PBEsol on HSE06 bands gives free carriers (electrons) in 3R-GaSe (remark: The mobility isn't shown to be converged with the carriers' mesh of wavevectors; Its two meshes differ by a factor of 1.5 or more, so the mobility and what follows from it may be far off) an effective density of states (300 K) of 0.41 ×10¹⁹ per cm³, a S (model, 1e18 cm⁻³, 300 K) of -320 uV/K, a highest model-predicted power factor (PF) at 300 K of 15 μW/(cm K²), a high-frequency dielectric constant of 6.70, a static dielectric constant of 8.8 and a highest phonon energy ħω_max of 38 meV.